| Crystal | Space group | System | Method | Remark | Result |
|---|---|---|---|---|---|
| amorphous In-Ga-Zn-O (In:Ga:Zn = 1:2:1) | - | O atom (neighbours Ga at 1.79 Å (which has 4 O), In at 2.10 Å (5 O), In at 2.20 Å (6 O)), quenched, defect-free, sample ID 1, 1 eV broadening applied, energy calibrant: measured ZnO peak | r²SCAN with half a core hole | such values missed their lab check; a learned potential made the glass | onset energy of the oxygen K-edge NEXAFS spectrum at the 0.25 Mb level 531.18 eV; normalized first moment of the O K-edge XAS spectrum over 528–548 eV 539.02 eV; O K-edge XANES peak energy (peak 1 of 2) 534.6 eV; energy position of oxygen K-edge XANES peak 2 of 2 540.1 eV |
| gas-phase ion-pair formation e⁻ + GeMe2F → GeMe2⁺ + F⁻ + e⁻ | - | - | CCSD(T)//ωB97X-D3(BJ) | not checked against measurements | 0 K thermochemical threshold energy 8.96 eV |
| GaInO$_4$Zn | P2/m | W atom occupying an In lattice site complexed with a Zn vacancy, Ga and Zn ordered in rows, charge +2, spin 1/2, on the In site with 6 O at a mean 2.19 Å, about C1 symmetry, nucleus: O with 1 Ga at 1.87 Å and 1 Zn at 2.00 Å, with the most spin | hybrid DFT (HSE06) | not fully relaxed | ¹⁷O isotropic hyperfine coupling constant -45.3 MHz; anisotropic ¹⁷O hyperfine coupling constant b (A∥ = a + 2b) -128 MHz; ¹⁷O quadrupolar coupling constant C$_Q$ -14.2 MHz; asymmetry parameter of the electric-field-gradient (EFG) tensor 0.42; spin density integrated over the atom's Voronoi cell 0.866 electrons; net s-electron spin within the atom's projector augmented-wave sphere 0.012 electrons |
| clean (111) surface of copper | - | reaction Ru(tmm)(CO)3 → Ru(tmm)(CO)2* + CO* (Ru(tmm)(CO)3 = tricarbonyl(trimethylenemethane)ruthenium) at a full inhibitor layer of butylamine (bound by BuNH2 → C4H10N* + ½ H2; 6.1 per nm²), less one molecule per cell,, 1.48 nm² supercell, gas pressure 10 Pa | transition-state theory on optB88-vdW//r²SCAN+rVV10 | not checked against measurements; an unconfirmed saddle; the product can fall back, so it assumes a further step that takes 1 s; with estimated vibrations | log10 of the net rate per site in s⁻¹ at 150 °C, ignoring competing reactions -42.2; log10 of the net rate per site in s⁻¹ at 250 °C, ignoring competing reactions -36.7; log10 of the net rate per site in s⁻¹ at 350 °C, ignoring competing reactions -32.9 |
| CoAl-on-CoAl(110) thermal ALD (Al/Co-terminated starting surface, Co(CO)3(NO) pulse, then AlCl3 pulse, then H2 pulse) | - | doses: 10 Pa for 2 s then 100 Pa for 10 s then 100 Pa for 10 s, with 5 s purges | a mean-field microkinetic model on r²SCAN+rVV10//rev-vdW-DF2 (worse than guessing on published processes) | this model missed its lab check; growth from the precursor alone may be false; the model has no sink for the precursor's carbon, so any that stays limits growth; saturation is unsure, as dense layers rebuild the surface; the slab's lower magnetic state isn't used; no growth of CoAl, with solid Al2O3 favoured; that may be false, as this functional puts deposition too far uphill; not yet steady | net Al atom uptake per ALD cycle at 200 °C 0.00 atoms/nm²; net Co atom uptake per ALD cycle at 200 °C 0.033 atoms/nm² |
| gaseous BF3(PMe3) | - | - | PBE0-D3(BJ) | - | dipole moment μ 7.03 D; HOMO level -8.00 eV; calculated H-L gap 7.44 eV; zero-point vibrational correction 332.1 kJ/mol; standard entropy S° at 298 K 417 J/(mol K); harmonic ν̃ of the most intense IR band 1184 1/cm |
| amorphous In-Ga-Zn-O (In:Ga:Zn = 3:1:1) | - | Zn atom (bonded to 5 O at 1.97 to 2.13 Å), non-defective cell, melt-quench realization 2 | LAK on r²SCAN geometries | such values missed their lab check; a learned potential made the glass | ⁶⁷Zn quadrupolar coupling constant C_Q 22.6 MHz |
| 4H-SiC | P63mc | Ni on Si's site, on the hexagonal site of Si, net spin 3 μB at charge -1 and 2 μB at charge -2 | HISS + one-dimensional multiphonon theory with HSE06 coupling | from an extrapolated curve; such values missed their lab check badly, and real capture can be far faster | direct multiphonon-emission cross section for conduction-band electron capture at room temperature, q = -1 4.4e-21 cm² |
| perovskite SrTiO$_3$/SrHfO$_3$ (110) superlattice | - | 1/1 cation-layer sequence, zero stress, sp. gr. P21 | r²SCAN+rVV10 | not checked against measurements | calculated band gap 3.28 eV |
| gaseous SiBr2I2 | - | name: dibromodiiodosilane | r²SCAN-D4//ωB97X-D3(BJ) | this method's mean absolute error is over its lab check's limit | VIE 9.16 eV |
| dried a-SiO$_2$ slab with a free OH coverage of 1.4 nm⁻² and strained Si exposed at the surface | - | C atom (in C2H5; bonded to 3 H and C) of reacted GaEt3 (split into C4H10Ga (on O) and C2H5 (on Si)), areal coverage of 0.69 per square nanometer | HSE06 ΔSCF on r²SCAN+rVV10 geometries | not checked against measurements; one small patch, and a learned potential made the glass; the surface is metastable, as it has a lower form; other products may be lower | C 1s chemical shift ΔE$_b$ against C with 3 H and one C as neighbours in triethylgallium vapour 0.57 eV |
| amorphous MoO3 with 4.1 OH per nm² (a model of molybdenum's native oxide) | - | reaction BuSH → SBu* + H* (by S-H scission; BuSH = butanethiol), 1.46 nm² cell, gas at 10 Pa | transition-state theory on optB88-vdW//r²SCAN+rVV10 | r2SCAN+rVV10 missed its lab check on sticking probabilities; an upper limit; from a constrained structure, not a true saddle; one patch of a glass that a learned potential made; other bonds change too; the product can fall back, so it assumes a further step that takes 1 s; with estimated vibrations | log10 of the net rate per site in s⁻¹ at 150 °C, ignoring competing reactions -12.5; log10 of the net rate per site in s⁻¹ at 250 °C, ignoring competing reactions -12.9; log10 of the net rate per site in s⁻¹ at 350 °C, ignoring competing reactions -13.1; log10 of the net rate per site in s⁻¹ at 450 °C, ignoring competing reactions -13.3 |
| [WOF$_5$(OH)]2- + HF = [WOF$_6$]2- + H$_2$O (aqueous) | - | - | ωB97M-V/SMD//B3LYP-D4 with 12 explicit outer waters plus a DLPNO-CCSD(T) correction found without them | not checked against measurements, and ωB97M-V/SMD's mean absolute error on binding constants is 1.8 log units | log_10 K (25 °C) 2.9 |
| reactant complex of the gas-phase oxidative addition RhCp + H2O → RhHCp(OH) | - | 2S+1 = 3 | r²SCAN-D4//ωB97X-D3(BJ) | not checked against measurements | H − H(separated reactants) at 298 K -69.1 kJ/mol |
| bare W(110) | - | HfCl4 adsorbed on a full inhibitor layer of bis(dimethylamino)dimethylsilane (bound by SiMe2(NMe2)2 → SiC4H12N* + C2H6N*; 1.3 per nm²), 1.48 nm² cell | transition-state theory on r²SCAN+rVV10 | not checked against measurements; it binds more strongly between the inhibitors; rates may be too high at low temperature; with estimated vibrations | log10 k$_{des}$ (k$_{des}$ in s⁻¹) for desorption of the intact molecule at 150 °C 12.5 |
| chlorine-passivated silicon (001) 2×1 surface with one buried Ge atom just under the reaction site | - | reaction SiH4(g) + Cl* → H* + SiH3Cl(g) (exchange with a surface group; the two bonds swap partners) at a surface Si atom, surface cell area 2.36 nm² | HSE06-D3(BJ)//r²SCAN+rVV10 | not checked against measurements; includes a rearrangement after desorption | E$_a$,overall incl. desorption (largest energy increase from any state to a later one) 1.55 eV |
| clean (0001) surface of ruthenium | - | reaction Ru(tmm)(CO)3 → Ru(tmm)(CO)2* + CO* (Ru(tmm)(CO)3 = tricarbonyl(trimethylenemethane)ruthenium) at a full inhibitor layer of benzotriazole (bound by benzotriazole → C6H5N3*; 1.9 per nm²), 1.57 nm² surface unit cell | rev-vdW-DF2//r²SCAN+rVV10 | not checked against measurements; the inhibitors move aside, over an unknown barrier | energy change of reaction from isolated reactants to adsorbed products -2.13 eV |
| gas-phase dissociative ionization e⁻ + CH2NHMe → CH3NHCH + H⁺ + 2 e⁻ | - | parent molecule: methylaminomethyl radical | CCSD(T)//ωB97X-D3(BJ) | not checked against measurements | 0 K thermochemical threshold energy 16.56 eV |
| gaseous (cyclopentadienyl)tris(dimethylamido)zirconium (ZrCp(NMe2)3) | - | Zr atom (bonded to 3 N and 5 C), isolated-molecule calculation | r²SCAN on r²SCAN+rVV10 geometries | - | Q$_{Bader}$ of Zr (ground state) 2.29 e; Bader charge on Zr in the core-hole state, including the charge of the hole 2.16 e |
| aqueous Si-F bond hydrolysis in the halogen-etched Si model cluster Si(SiH$_3$)$_3$-F | - | +6 explicit H2O, pure H2O, associative | ωB97M-V/C-PCM//B3LYP-D4 | this method missed its lab check; no saddle was found, so a constrained structure stands in for it | ΔG$_{TS1}$ relative to the sum of the isolated reactants (Si–O bond making, T = 25 °C) 39.8 kJ/mol |
| Mg and Ge co-doped wurtzite GaN (25% and 25% of cation sites, respectively) | - | fully relaxed Ga$_{24}$Mg$_{12}$Ge$_{12}$N$_{48}$ supercell, one special quasi-random structure | r²SCAN+rVV10 | - | (Z*$_{11}$ + Z*$_{22}$)/2 of Ga, mean, with axis 3 along c 2.65 e; mean Z*$_{zz}$ of Ga (z ∥ c) 2.76 e; (Z*$_{11}$ + Z*$_{22}$)/2 of Mg, mean, with axis 3 along c 1.87 e; mean Z*$_{zz}$ of Mg (z ∥ c) 2.00 e; (Z*$_{11}$ + Z*$_{22}$)/2 of Ge, mean, with axis 3 along c 3.09 e; mean Z*$_{zz}$ of Ge (z ∥ c) 3.21 e |
| gas-phase ligand exchange RuCp2 + AlCl3 → RuCpCl + AlCpCl2 | - | - | transition-state theory with Eckart tunneling on ωB97M-V//ωB97X-D3(BJ) | not checked against measurements; in ωB97M-V at 300 °C it's limited by the products' separation, so only an upper bound | log10 of the fraction of collisions leading to reaction at 100 °C (high-pressure limit) -30.7; log10 of the fraction of collisions leading to reaction at 200 °C (high-pressure limit) -23.5; log10 of the fraction of collisions leading to reaction at 300 °C (high-pressure limit) -18.8; log10 of the fraction of collisions leading to reaction at 400 °C (high-pressure limit) -15.5 |
| reaction Ta(N(CH3)2)2(NH)* → Ta(N(CH3)2)2N* + H* on N-terminated ε-TaN(10-11) | - | - | rev-vdW-DF2 | this method missed its lab check | transition-state energy relative to the adsorbed reactant 0.88 eV |
| cyclo[CH(SiCl2)CHCHCHCH] adsorbed on Si-terminated Mo3Si(110) | - | - | r²SCAN+rVV10//rev-vdW-DF2 | the same calculation in rev-vdW-DF2 missed its lab check | ΔE$_f$ [HCl(g)/SiH$_4$(g)/CH$_4$(g)/H$_2$(g) reference] 2.82 eV |